Computed values

Task: estimate the r2SCAN+rVV10 result for amorphous C72Si20H8 at 2.715 g/cm³ (remark: a learned potential made the glass; this method failed its lab check; its conductivities tend to be low).
Answer: thermal conductivity (Allen-Feldman, 100 K) 0.401 W/(m K), thermal conductivity (Allen-Feldman, 150 K) 0.668 W/(m K), thermal conductivity (Allen-Feldman, 200 K) 0.892 W/(m K), thermal conductivity (Allen-Feldman, 250 K) 1.07 W/(m K), thermal conductivity (Allen-Feldman, 400 K) 1.40 W/(m K) and thermal conductivity (Allen-Feldman, 500 K) 1.53 W/(m K)

Task: estimate the r²SCAN result for amorphous W68Co12Si12Zr8 (remark: a learned potential made the glass).
Answer: harmonic lattice specific heat CV at 100 K 0.113 J/(g K), harmonic lattice specific heat CV at 150 K 0.140 J/(g K), harmonic lattice specific heat CV at 200 K 0.153 J/(g K), harmonic lattice specific heat CV at 250 K 0.160 J/(g K), harmonic lattice specific heat CV at 300 K 0.164 J/(g K) and harmonic lattice specific heat CV at 400 K 0.168 J/(g K)